{"formula": "Q³ α-cristobalite SiO2(101) surface (4.9 SiOH nm⁻²)", "case": "band of the Si-O stretch of OH bonded to Si (mixed with the bend of OH bonded to Si; motion of the slab's own bonds; the lower in wavenumber of 2 such; one mode per cell) at the reacting site after the step O-MoCl4* + N2H4 → O-MoCl3(NHNH2)* + HCl (earlier: MoCl5 binds at O-H and loses Cl as HCl), simulation cell of 1.6 nm²", "xc": "DFT (PBEsol)", "remark": "such values missed their lab check in r2SCAN+rVV10; the product may have lower forms", "harmonic frequency [cm-1]": 920}